Q: What does optB86b-vdW give for CdP2 (space group No. 194)?
A: The computed E_gap is 0.00 eV.
In experiments on CdP2 (phase not stated), the band gap is 2.02 eV.

Task: estimate the r2SCAN0 result for Ba2ZnO3 (space group No. 15) (remark: without LO-TO splitting).
Answer: top zone-centre optical mode 638 cm^-1